Simulation summary

With r2SCAN+rVV10, we obtain for hexagonal NiGd6Te2 (P-62m) a total spin moment (SOC included) of 47.29 μB per formula unit.
With r2SCAN, we obtain for tetragonal In2Ba5Sb (I4/mcm) a total spin moment (SOC included) of 2.32 μB per formula unit.
With r2SCAN+U, we obtain for monoclinic Pu2CdK3O9 (Cm) a total spin moment (SOC included) of 0.91 μB per formula unit.
Calculations on tetragonal Bi2Eu4O (I4/mmm) with r2SCAN+rVV10 yield a total spin moment (SOC included) of 27.93 μB per formula unit.
Calculations on Ba4PtAs (I4/mcm) with r2SCAN yield a total spin moment (SOC included) of 0.47 μB per formula unit.
With r2SCAN+rVV10, we obtain for monoclinic WTa3Se8 (Cm) a total spin moment (SOC included) of 0.87 μB per formula unit.
With r2SCAN+U, we obtain for monoclinic V4Pb3O3F19 (Cc) a total spin moment (SOC included) of 1.00 μB per formula unit.
Calculations on LaCdTl (P63/mmc) with r2SCAN yield a total spin moment (SOC included) of 0.20 μB per formula unit.